[Stillinger-Weber (force field)] ordered Hg0.5Zn0.5S0.5Se0.5 (P3m1): elastic constant C44 = 23.83 GPa, Poisson's ratio (Hill average) = 0.325, longitudinal speed of sound in a polycrystal = 4.011 km/s, transverse speed of sound in a polycrystal = 2.043 km/s, elastic Debye temperature = 236.3 K
[MACE-MPA-0 (machine-learned potential)] Ti3Co3Ge2Si (P-6): elastic constant C44 = 106.7 GPa, Poisson's ratio (Hill average) = 0.324, longitudinal speed of sound in a polycrystal = 6.412 km/s, transverse speed of sound in a polycrystal = 3.269 km/s, elastic Debye temperature = 457.6 K